Computed values

Calculations on orthorhombic Cu$_{2}$TiS$_{2}$Te (Imm2, No. 44) with r2SCAN yield a volume per atom of 21 A^3/atom.

Calculations on orthorhombic La$_{3}$Pd$_{2}$Ge$_{2}$ (Immm, No. 71) with PBEsol (remark: without LO-TO splitting) yield a maximum zone-center phonon frequency (no LO-TO splitting) of 204 cm-1.

With rMGGAC, we obtain for tetragonal BaAuRhP$_{2}$ (I-4m2, No. 119) a calculated bandgap of 0.0 eV.

With r2SCAN, we obtain for monoclinic PdPt$_{4}$ (C2/m, No. 12) an average nearest-neighbor distance at the 12-coordinate Pt site of 2.782 Å.

Experiment gives unstrained FeSi (phase not stated) a saturation moment per atom of 0.1 μB (5 K, disordered alloy, per Fe atom, magnetisation measurements). Calculations on monoclinic FeSi (P2$_{1}$/c, No. 14) (+1.6% uniaxial strain along [100]) with PBEsol+SOC yield a net magnetic moment μ of 0.4 μB/atom.

Calculations on tetragonal SrCu$_{6}$As$_{2}$ (P4/mmm, No. 123) with HSE06 yield an electronic density of states near the Fermi level (within about 0.2 eV) of 0.171 states/eV per atom.

With HSE06, we obtain for tetragonal Fe$_{4}$CoNi$_{3}$ (P4/mmm, No. 123) a formation energy per atom of -0.1 eV per atom.

Calculations on monoclinic ordered Ba$_{0.75}$Sr$_{0.25}$PdTe (C2, No. 5) (+1.5% biaxial strain in the (010) plane, other dimensions held) with MACE-MPA-0 (machine-learned potential) yield a strain energy per atom of 4.000 meV atom⁻¹ and a mean biaxial stress (tension positive) of 1.369 GPa.